Calculated properties

1. zirconium titanium tantalum silicide ZrTiTa2Si2 [Amm2], external pressure of 3 GPa: DFT-LDA density of electronic states g(E) within roughly 0.2 eV on either side of the Fermi level 0.857 states/eV per atom
2. indium(II) selenide, 2D form: r2SCAN+D4 IP 6.23 eV
3. cesium strontium chloride [Cm], ε_[100] = +0.75%, uniaxial: optB88-vdW (remark: doubtful) average volume per atom 36.2 Å³ per atom
4. GeC2O6 [C222]: GGA-PBEsol (remark: doubtful) orientationally averaged effective hole mass (harmonic average) 2.215 m_e
5. ScSbSeTe2 [P2_1/m]: HSE calculated energy gap 1.36 eV
6. LaN3O9 [C222_1]: r²SCAN (remark: doubtful) orientationally averaged effective hole mass (harmonic average) 1.324 m_e
7. InVCSn [P3m1]: PET-OMat-S (machine-learned potential) C44 16.54 GPa, isotropic Poisson ratio (VRH) 0.392, v_L (polycrystal) 3.609 km s⁻¹, transverse acoustic velocity v_T in polycrystalline form 1.521 km s⁻¹, Θ_D (elastic) 187.9 K
8. silver copper bromide Ag3CuBr4 [R-3m]: r²SCAN (remark: doubtful: it includes the strain energy of another functional's geometry) enthalpy of formation -0.47 eV atom⁻¹